Simulation summary

r2SCAN+U gives SrNiHf2O6 (C2/m) (remark: the magnetic order is undecided) a maximum local moment m$_{max}$ of 1.69 Bohr magnetons, a J$_s$ of 0.15 T and an energetic preference for ferromagnetism over the lowest-lying alternative ordering of 0.0 meV per magnetic atom. r2SCAN meta-GGA predicts that NaCu2H3S2O10 (C2/m) has a maximum local moment m$_{max}$ of 0.71 Bohr magnetons, a J$_s$ of 0.00 T and an energetic preference for ferromagnetism over the lowest-lying alternative ordering of -1 meV per magnetic atom. DFT (PBE) gives As$_4$Ga$_3$Mn (No. 121) a maximum local moment m$_{max}$ of 3.56 Bohr magnetons, a J$_s$ of 0.25 T, an absolute DOS spin polarization at E$_F$ of 100 % and an energetic preference for ferromagnetism over the lowest-lying alternative ordering of 44 meV per magnetic atom. optB86b-vdW predicts that CuSnF8 (C2/m) (remark: the magnetic order is undecided) has a maximum local moment m$_{max}$ of 0.50 Bohr magnetons, a J$_s$ of 0.09 T and an energetic preference for ferromagnetism over the lowest-lying alternative ordering of 0.0 meV per magnetic atom. r2SCAN meta-GGA gives CrMnGaC (P63mc) a maximum local moment m$_{max}$ of 2.75 Bohr magnetons, a J$_s$ of 0.00 T, an absolute DOS spin polarization at E$_F$ of 0.0 % and an energetic preference for ferromagnetism over the lowest-lying alternative ordering of -5 meV per magnetic atom. r2SCAN meta-GGA predicts that CNNbV (No. 164) has a maximum local moment m$_{max}$ of 1.27 Bohr magnetons, a J$_s$ of 0.00 T, an absolute DOS spin polarization at E$_F$ of 0.0 % and an energetic preference for ferromagnetism over the lowest-lying alternative ordering of -23 meV per magnetic atom. DFT (PBE) gives CuHf (No. 221) a maximum local moment m$_{max}$ of 0.25 Bohr magnetons, a J$_s$ of 0.19 T, an absolute DOS spin polarization at E$_F$ of 20 % and an energetic preference for ferromagnetism over the lowest-lying alternative ordering of 10.1 meV per magnetic atom. HSE06 hybrid DFT gives manganese orthoborate (No. 58) a maximum local moment m$_{max}$ of 4.26 Bohr magnetons, a J$_s$ of 0.00 T and an energetic preference for ferromagnetism over the lowest-lying alternative ordering of -26 meV per magnetic atom. r2SCAN+U gives Cl$_4$CrCuF (No. 15) a maximum local moment m$_{max}$ of 2.42 Bohr magnetons, a J$_s$ of 0.00 T and an energetic preference for ferromagnetism over the lowest-lying alternative ordering of -16 meV per magnetic atom. r2SCAN meta-GGA gives GdHgPd (No. 189) a maximum local moment m$_{max}$ of 7.14 Bohr magnetons, a J$_s$ of 1.33 T, an absolute DOS spin polarization at E$_F$ of 13 % and an energetic preference for ferromagnetism over the lowest-lying alternative ordering of 9 meV per magnetic atom. r2SCAN+U+rVV10 gives Cl$_6$CrCs$_2$Ti (No. 12) (remark: the magnetic order is undecided) a maximum local moment m$_{max}$ of 3.41 Bohr magnetons, a J$_s$ of 0.00 T and an energetic preference for ferromagnetism over the lowest-lying alternative ordering of -97 meV per magnetic atom. r2SCAN meta-GGA gives Cl$_3$Cr$_4$FSe$_4$ (No. 160) a maximum local moment m$_{max}$ of 2.96 Bohr magnetons, a J$_s$ of 0.00 T and an energetic preference for ferromagnetism over the lowest-lying alternative ordering of -2 meV per magnetic atom.